Calculations on GaAlN2 (Pmm2, no. 25) with SOGGA11 yield a calculated VBM–CBM gap of 2.9 eV.
Calculations on K2Ga2As3 (P21/c) (+0.75% uniaxial strain along [100]) with DD-PBE0 yield a calculated VBM–CBM gap of 1.7 eV.
Calculations on LuCuO2 (R-3m, no. 166) with HSE12s yield a calculated VBM–CBM gap of 4.1 eV.
Calculations on Al5PAs2Sb2 (I-4m2) with rSCAN yield a calculated VBM–CBM gap of 1.2 eV.